Computed values

Formula; Symmetry; System; Functional; Remark; Result
Zr₅Fe₂B₂C₅; Cmmm, No. 65; -; DFT-PBE; -; atomic volume 12.0 Å³/atom
Ca₂TiGeAs₄; I-4, No. 82; -; PET-OMAD-S (machine-learned potential); without LO-TO splitting; top zone-centre optical mode 324 cm-1
scandium gallium aluminum oxide ScGa₂AlO₆; R3, No. 146; biaxially strained by -2.25% in the (0001) plane, cell otherwise fixed; DFT-PBEsol; -; "average nearest-neighbour interatomic distance 1.893 Å; shortest center-to-vertex distance in the Ga coordination polyhedron 1.895 Å; longest Ga bond length in the first coordination shell 2.056 Å"
InBN2; P-6m2; -; DFT (LDA); -; DOS near E_F (about ±0.4 eV) 0.301 states/eV per atom
WAs₂O₇; P2₁/c, No. 14; +2.4% (010) biaxial strain; DFT (LDA); -; "longest As bond length in the first coordination shell 2.367 Å; relative change in the (010) interplanar spacing -2.649 %"
nickel sulfide Ni₃S₄; Fd-3m, No. 227; biaxially strained by -2.4% in the (001) plane, cell otherwise fixed; DFT-PBEsol; -; "DOS near E_F (about ±0.4 eV) 0.550 states/eV per atom; energy difference ΔE with respect to the unstrained lattice 17.30 meV atom⁻¹; mean in-plane stress (negative in compression) -8.209 GPa"
NaPbSi; P63/mmc; -; DFT-PBEsol; -; atomic volume 22.8 Å³/atom
iridium vanadium niobium oxide IrV₂NbO₈; Cmmm, No. 65; -; revPBE; -; calculated VBM–CBM gap 0.00 eV
Al2AsSb; P-4m2; -; DFT-PBEsol; -; minimum optical phonon frequency ω_min at the Γ point (imaginary modes negative) 74.00 cm-1
intermetallic NbMo; Pm-3m, No. 221; -; rSCAN; -; "DOS near E_F (about ±0.2 eV) 0.562 states/eV per atom; average band velocity magnitude at E_F 8.691 10⁵ m/s"
ordered InTe₀.₅Se₀.₅; Cm, No. 8; -2.4% axial strain in the [100] direction; HSE06@PBE; -; calculated VBM–CBM gap 0.87 eV
AsSbSeTe2; -; sheet; optB88-vdW; -; E_vac − E_CBM 4.43 eV